HfO<sub>2</sub> (amorphous, 6.7 surface F per nm²), Cl atom (bonded to Al, and to Hf of the surface; one of 2 alike) of intact adsorbed AlCl3, surface concentration Γ = 0.84 nm⁻² by r2SCAN+rVV10 (remark: one small patch, and a learned potential made the glass; the surface is metastable, as it has a lower form) → d(Cl–Al) 2.15 Å, Cl(adsorbate)-Hf(surface) bond distance 2.77 Å, height above the topmost non-hydrogen atom of the adsorbate-free surface 0.0 Å
SiO<sub>2</sub> in #92, low cristobalite, [100] uniaxial tensile loading, transverse and shear stresses relaxed by RPBE → true stress at 1% tensile strain 0.62 GPa, true stress at 2.5% tensile strain 1.64 GPa, true stress at 3.8% tensile strain 2.45 GPa, true stress at 5% tensile strain 3.20 GPa, true stress at 6.2% tensile strain 4.69 GPa, true stress at 6.6% tensile strain 5.19 GPa